## triclinic C12H12BrPS [P-1]
HSE06 results
calculated least direct gap: 3.43 eV
calculated band gap with spin-orbit coupling: 3.42 eV

## tetragonal Ag2ZnSiTe4 [I-4]
HSE06 results
calculated least direct gap: 1.56 eV
calculated band gap with spin-orbit coupling: 1.35 eV
calculated least direct gap with spin-orbit coupling: 1.35 eV

## orthorhombic Ba3Pb2(BO3)3Br [C222_1]
HSE06 results
calculated least direct gap: 4.31 eV
calculated band gap with spin-orbit coupling: 3.72 eV
calculated least direct gap with spin-orbit coupling: 3.78 eV

## monoclinic Cu2In2Hf3Se8 [C2/m]
HSE06 results
calculated least direct gap: 1.32 eV
calculated band gap with spin-orbit coupling: 1.17 eV
calculated least direct gap with spin-orbit coupling: 1.26 eV